DFT results

According to optB86b-vdW on r2SCAN geometries, Sn migration by the vacancy mechanism in TaC [Fm-3m] (on Ta's site, paired with a vacancy of Ta) (remark: not checked against measurements) has a binding energy of the solute–vacancy pair (positive values mean binding) of 0.11 eV.
According to r2SCAN meta-GGA, a Mg dopant on a B site paired with a B vacancy in h-boron nitride (defect charge -2, lattice constants taken from experiment) has a Bader charge on a single N atom at 1.3 Å from the defect centre of -2.19 e, a Bader charge on a single N atom at 1.7 Å from the defect centre of -1.33 e, a Bader charge on a single B atom at 1.8 Å from the defect centre of 2.20 e, a Bader charge on a single B atom at 2.2 Å from the defect centre of 2.21 e, a Bader charge of one N atom 2.3 Å from the defect center (lower value of the 2 types at that distance) of -2.19 e and a q_Bader(N) for one atom 2.3 Å from the defect center (higher of 2 distinct values at this distance) of -1.52 e.
According to LDA on PBEsol geometries, randomly placed In atoms on Mo sites in Mo [Im-3m] (12.0 per 100 lattice sites) has a N(EF) of 0.61 states/(eV atom).
At the r2SCAN meta-GGA level, a C dangling bond (backed by three Si, a C adatom on the hollow site) with added H near the interface of SiO2 on the polar faces of 4H-SiC (model 3) (in a-SiO2 0.4 Å from interface 1, the Si-face 4H-SiC(0001)/a-SiO2 interface) (remark: one site in one model; this method missed its lab check) shows a C-H bond length, charge state 0 of 1.085 Å, a ν̃_harm(C-H), charge state 0 of 3165 1/cm, an anharmonic C-H stretch LVM frequency, charge state 0 of 3050 1/cm, a harmonic ν(C-D) at q = 0 of 2324 1/cm and a ν_anh(C-D), charge 0 of 2261 1/cm.
According to r2SCAN ΔSCF, an O atom (of a hydroxyl; neighbours In at 2.09 Å (which has 6 O), Ga at 2.15 Å (5 O), In at 2.29 Å (6 O); H at 0.978 Å; 0.98 Å from the defect) at interstitial H (charge +1; as a hydroxyl; nearest metals Ga at 2.5 Å, In at 2.6 Å, Ga at 2.7 Å, In at 2.9 Å and Ga at 2.9 Å) in amorphous In-Ga-Zn oxide (In:Ga:Zn = 2:3:1) (remark: a learned potential made the glass; without the cell's charged background, about 0.2 eV higher per unit of positive charge) has an O 1s chemical shift in binding energy, referenced to the average of all O sites in the defect-free film of 1.47 eV.
At the HSE06 ΔSCF level, an O atom (bonded to 2 Si at 1.61 to 1.65 Å with an angle of 148°; 2.2 Å from the defect's centre; 1.1 Å into the amorphous SiO2 from the Si/SiO2 interface at the channel's upper face) at an O vacancy (charge 0; 0.1 Å into the amorphous SiO2 from the Si/SiO2 interface at the channel's upper face) in a stack of HfO2/SiO2 on a (001)-oriented silicon substrate (remark: atoms' shifts narrowly missed their lab check; one small model of the interface) shows a change in the same atom's O 1s binding energy on introducing the defect of -0.07 eV.
According to HISS, a Mo dopant on an Al site in w-aluminum nitride (total magnetization (μB): 3 for q = 0, 4 for q = -1, metastable minimum for q = 0) (remark: such values missed their lab check) has an emission FWHM at 0 K for electron capture in charge state 0 of 0.51 eV and a 0 K emission peak width (FWHM) for capture of a VBM hole by the -1 charge state of 0.51 eV.
According to r2SCAN+rVV10, wurtzite ZnO co-doped with Na (8.33% of cation sites) and Ga (8.33% of cation sites) (stress-free, single Zn40Na4Ga4O48 special quasirandom structure, collective polarization reversal through the hexagonal-BN-like intermediate) (remark: not checked against measurements) has a polarisation switching barrier of 69.6 meV per formula unit, a reaction energy of polarization switching, E_final − E_initial, without dopant rearrangement of 3.9 meV per formula unit and a spontaneous polarisation along c, taken as half the switched charge of 83.6 μC/cm2.
According to RPBE at r2SCAN's lattice, an Al dopant on a La site paired with a Zr dopant on a La site in A-type lanthanum(III) oxide (charge -1, C1 symmetry, local vibrational mode: the highest of 4 found about its light atoms, mainly a stretch of O-Al) (remark: its lab check passed, but had no case like this) has a harmonic wavenumber of 705 1/cm.
According to LAK on r2SCAN geometries, an O atom (bonded to 1 In, 1 Ga and 2 Zn; 3.43 Å from the defect) at interstitial H (charge -1; as a hydroxyl; nearest metals Zn at 2.5 Å, Zn at 2.6 Å, In at 2.8 Å, Ga at 2.9 Å and Zn at 3.1 Å) in low-density a-InGaZnO4 (ρ = 5.24 g/cm³) (remark: such values missed their lab check; a learned potential made the glass; the structure isn't a minimum in HSE06; metals trap two of the electrons, and in HSE06 such forms are almost never as stable as charge +1) has a NQCC C_Q for ¹⁷O of 3.58 MHz.
At the r2SCAN meta-GGA level, an In atom (bonded to 4 O; to 5 O without the defect; 3.49 Å from the defect) at an O vacancy holding two H (charge +2; as one H on metal and a hydroxyl; the missing O was bonded to 2 In and 1 Ga; nearest metals Ga at 1.7 Å, In at 2.3 Å, In at 2.9 Å, In at 3.3 Å and Zn at 3.4 Å) in amorphous multicomponent oxide with In, Ga and Zn cations in a mole ratio of 3:1:1 (remark: not checked against measurements; a learned potential made the glass; includes a lasting rearrangement of the glass; without the cell's charged background, about 0.2 eV higher per unit of positive charge; with the core hole its sign may differ) shows an In 1s XPS binding energy shift (initial-state approximation) referenced to the mean of all In sites in the defect-free film of 0.60 eV and an initial-state In 1s core-level binding energy shift relative to the same atom in the defect-free structure of 0.12 eV.
At the r2SCAN meta-GGA level, Sc-substituted polar orthorhombic Hf0.5Zr0.5O2 with Sc on 12.5% of cation sites and 3.12% of the O sites vacant to compensate it ((001) film, 0% biaxial strain, one Hf14Zr14Sc4O62 SQS, lowest-barrier unconstrained switching path found, 32 f.u.) (remark: not checked against measurements) shows a polarisation switching barrier of 24.8 meV per formula unit.
According to RPBE, L1₂ Al3Sc Σ3 (112)[1-10] symmetric tilt grain boundary with S replacing Al (0.61 at/nm² of solute) (remark: not checked against measurements) has a most-stable-site segregation energy, bulk Al3Sc same-site reference, negative when bound of -1.26 eV.
According to r2SCAN on r2SCAN+rVV10 geometries, a surface Zr atom (bonded to 6 O; 0.9 Å below the adsorbate-free surface's top heavy atom) beside reacted SiMe3Cl (split into C3H9Si (on O) and Cl (on Zr)) on bare m-ZrO2(001) surface (coverage = 0.93/nm2) (remark: the surface is metastable, as it has a lower form; other products may be lower) has a Zr Bader charge (ground state) of 2.64 e and a final-state Bader charge of Zr, including the core-hole charge of 2.69 e.
At the r2SCAN-D4/SMD//B3LYP-D4 level, the aqueous oxidation of the Si-H bond of Si(SiH3)2(OH)-H (a cluster model of silicon) by H2O2 with HF (alternative pathway (not the lowest found), stepwise oxidation, +3 explicit H2O, 1 M etchant preassociated) (remark: this method missed its lab check) shows a Gibbs free energy barrier at 25 °C (largest rise from the reactants or any preceding minimum) of 66.8 kJ mol⁻¹.
According to DD-RSH-CAM, interstitial Ta in MgZnSe2 [P-4m2] (an ordered alloy) (remark: a lower state may be missing; a charge may not be stable; this method missed its lab check) has an upper limit of the stable charge-state range of 5 e.
At the DFT (PBEsol) level, the band of the skeletal bend at C bonded to As and three C (mixed with the C-As stretch of AsH bonded to Al and C; bend of AsH bonded to Al and C; the higher in wavenumber of 2 such; one mode per cell) at the reacting site after the step AsH2C(CH3)3(g) → AsHC(CH3)3* + H* (at two bonded surface atoms (bare Al and bare As)) on clean AlAs(110) (A_cell = 1.4 nm²) (remark: not checked against measurements; the product may have lower forms; rough, from few k-points) shows an infrared intensity per cell, sum of the two in-plane polarizations of 2.2 km/mol.
According to one-shot HSE06 on r2SCAN+rVV10 orbitals and geometries, a Pca2_1 Hf0.5Zr0.5O2 (001) slab in vacuum (6 cation layers) (polar axis c, Hf and Zr in alternate planes, 1×2 cell, with 2 × (OH⁻ added on the positive face and H⁺ added on the negative face), doped with 1 Ta for Hf and 1 N for O per 53 Å² cell, dopants in the outermost cation layer at the polarization's negative face) (remark: the same calculation in r2SCAN+rVV10 missed its lab check) has a Ta segregation energy relative to the central layer of the film, negative for favorable segregation of -1.064 eV per Ta.
At the r2SCAN on HSE06 geometries level, a Sn dopant on a Hf site paired with a Cu interstitial defect in monoclinic hafnium dioxide [No. 14] (charge +2, spin 1/2, about C1 symmetry, nucleus: Hf with 7 O at 2.04 to 2.23 Å and 1 Cu at 2.56 Å, 2.56 Å from the atom with the most spin) (remark: hardly checked against measurements for such a metal; the isotropic part lacks core polarization) shows a ¹⁷⁷Hf isotropic hyperfine parameter a_iso of -5.83 MHz and a ¹⁷⁷Hf anisotropic hyperfine parameter b (A∥ = a + 2b) of -0.32 MHz.
At the rev-vdW-DF2 level, SiClF3* dissociation into SiF3* and Cl* on the Si-terminated (112) surface of tetragonal WSi2 with 9.6 preadsorbed F atoms per nm² (lateral cell area: 1.24 nm²) (remark: the barrier may be too high, as the path starts above the reactants' lowest state; the surface itself rearranges; the layer rearranges into a higher form than its reference, and a lower one may exist; may include a further rebuilding of the surface) shows a Si-Cl bond length in the transition state (breaking bond) of 2.25 Å, a magnitude of the TS imaginary frequency with the slab atoms held fixed of 94 1/cm, a net Bader charge of the adsorbate at the transition state of -0.26 e and a change in forward activation energy on including zero-point energy of -0.03 eV.
According to HSE06-D3(BJ)//r2SCAN+rVV10, the reaction ScI2* + F* + HI(g) → ScI3* + HF(g) at a top Sc atom (originally bonded to 6 F) on ScF3(100) surface at a six-coordinate site (A = 1.62 nm² per surface cell) (remark: not checked against measurements; a state may be metastable) has a ΔE of ligand uptake of 0.88 eV.
According to HSE06 ΔSCF on r2SCAN geometries, an In atom (with a share of the trapped electrons; neighbours O at 2.08, 2.12 and 2.31 Å; nearest metal Zn at 2.61 Å; 1.79 Å from the defect) at an O vacancy holding one H (charge -1; as H on metal; the missing O was bonded to 2 In and 2 Zn; nearest metals Zn at 1.7 Å, In at 1.8 Å, Zn at 2.0 Å, In at 2.4 Å and In at 3.5 Å) in amorphous multicomponent oxide with In, Ga and Zn cations in a mole ratio of 2:1:3 (remark: not checked against measurements; a learned potential made the glass; it may ionize in a larger cell; metals trap two of the electrons, and in HSE06 such forms are almost never as stable as charge +1; without the cell's charged background, about 0.2 eV higher per unit of positive charge) has an In 3d chemical shift in binding energy, referenced to the average of all In sites in the defect-free film of -0.73 eV.
At the HSE06 on r2SCAN+rVV10 geometries level, the P21/c monoclinic phase of HfO2 with Ag dopants at 6.25% of cation sites and charge-neutralizing O vacancies at 4.69% of sites (no applied stress, one SQS realization with cell contents Hf30Ag2O61) (remark: not checked against measurements) shows a calculated energy band gap (counting any defect levels) of 3.84 eV.
At the RPBE level, grain boundary diffusion of Be along the Σ5 (310)[001] symmetric tilt grain boundary in fcc Rh (remark: the same calculation in r2SCAN missed its lab check) shows an energy of the segregated solute minus that at its most stable site in bulk Rh of -0.88 eV.
According to r2SCAN meta-GGA, Al impurity at the Σ7 (321)[-111] symmetric tilt grain boundary of face-centered cubic Ir (solute at its minimum-energy site, area per solute 0.83 nm²) has a closest Al-Ir separation at the solute atom of 2.50 Å, a Bader charge of the Al solute of 2.22 e and an Al solute Voronoi volume of 15.7 Å3.
According to rev-vdW-DF2, the surface reaction Ta(CH3O)4(NH3)(ads) → Ta(CH3OH)(CH3O)3(NH2)(ads) on N-terminated ε-TaN(10-11) (remark: this method missed its lab check) has an ETS − EIS, with the adsorbed reactant as initial state of 1.04 eV.
At the LAK on r2SCAN geometries level, an O atom (bonded to 1 In and 2 Ga at 1.87 to 2.15 Å) in amorphous oxide of In and Ga in the atomic ratio 1:2 (quenched structure 5, no defects) (remark: such values missed their lab check; a learned potential made the glass) shows a NQCC C_Q for ¹⁷O of 5.30 MHz.
According to r2SCAN meta-GGA, an H that isn't a hydroxyl's at an O vacancy holding one H (charge 0; with one electron trapped on metals) in non-crystalline Ga2O3 (remark: not checked against measurements; a learned potential made the glass; such forms are almost never the stable ones; some sites may ionize in a larger cell) has an average isotropic ¹H hyperfine coupling constant over 33 sites of 67 MHz, a lowest ¹H Fermi contact hyperfine coupling among 33 sites of -35 MHz, a maximum isotropic hfc constant for ¹H (33 sites) of 319 MHz, a ¹H isotropic hyperfine coupling (A_iso) scatter (1σ, N = 33 sites) of 82 MHz, an A_iso, ¹H (mean, 11 sites bonded to 1 Ga) of 88 MHz and an A_iso, ¹H (mean, 19 sites bonded to 2 Ga) of 51 MHz.
At the r2SCAN+rVV10 level, an isolated W adatom on Al(111) whose top layer contains Si at a fraction of 1/4 (remark: the adatom is metastable, as it's lower once it enters or rearranges the surface; the added element's arrangement is assumed) shows a shortest distance to an Si atom at the most stable adsorption site of 2.32 Å, a height above the topmost atom of the clean surface at the most stable adsorption site of 1.16 Å and a size of the adatom's Hirshfeld spin moment at its lowest-energy binding site of 0.50 Bohr magnetons.
At the DFT (PBEsol) level, randomly placed Cu atoms on W sites in WC [P-6m2] (11.8 per 100 lattice sites, or 24% of the W sites) shows a mass per unit volume of 13.7 g/cc and a (V − V_perfect)/V_perfect at equal number of lattice sites (uncertainty ≥ 0.5 pp) of -1.1 %.
At the r2SCAN+rVV10 level, initially bare Ag(111), after adsorbing 13.9 N per nm² (0.86 nm² cell) (remark: a rebuilt layer, which a real surface needn't reach; from a provisional projection; the slab may be too thin) shows a mean ICOHP of the intact Ag–Ag back bonds before modification, for surface Ag bonded to 2 N of the added atoms of -0.61 eV and a mean ICOHP of the intact Ag–Ag back bonds after modification, for surface Ag bonded to 2 added N of -0.36 eV.
At the HSE06 on r2SCAN geometries level, a Ga atom (neighbours O at 1.83, 1.84, 1.85 and 1.86 Å; nearest metal Ga at 2.99 Å; 4.79 Å from the defect) at an O vacancy holding one H (charge 0; as H on metal; the missing O was bonded to 1 Ga and 3 Zn; nearest metals Zn at 1.8 Å, Ga at 1.9 Å, Zn at 1.9 Å, Zn at 2.0 Å and Zn at 3.7 Å) in amorphous Ga-Zn oxide (Ga:Zn = 1:1) (remark: not checked against measurements; a learned potential made the glass; it may ionize in a larger cell; this method's Ga and In couplings were 30 to 70% too small in two measured radicals; the isotropic part lacks core polarization; this form is never the stable one in HSE06) shows an a_iso for ⁶⁹Ga of 70.3 MHz, a smallest-magnitude principal value of the ⁶⁹Ga hyperfine tensor of 67.8 MHz, an intermediate-magnitude principal component of the gallium-69 hyperfine interaction of 68.3 MHz and a gallium-69 principal hyperfine parameter A of largest magnitude of 74.9 MHz.